First-principles data

methyl-functionalized amorphous SiO$_2$ (model of SiOCH) with 2.8 Si-CH$_3$/nm² and 1.4 OH/nm², reaction [C5H9N2]* + RuO4 → [C5H9N2]O2RuO2* at a full inhibitor layer of 1,3-dimethylimidazol-2-ylidene (bound by IMe + H* → C5H9N2*; 0.7 per nm²), 1.45 nm² cell, gas at 10 Pa by transition-state theory on rev-vdW-DF2//r2SCAN+rVV10 (remark: not checked against measurements; an unconfirmed saddle; one patch of a glass that a learned potential made; the slab may have a lower form; with estimated vibrations) → activation energy for reaction out of the adsorbed state from the Arrhenius equation at 250 °C 0.61 eV, log k (base 10, k in s⁻¹) for the surface reaction from the adsorbed state at 250 °C 6.0, log10 of the gross forward rate per site in s⁻¹ at 250 °C, not corrected for the reverse reaction -2.9